A sheet of Bi2Te3 [Pnma] (1 layer) was studied in r2SCAN+D3(BJ), where its ionization potential (IP) equals 5.4 eV. In the lab, Bi2Te3 (R-3m) shows an ionisation energy of 5.3 eV (photoemission threshold).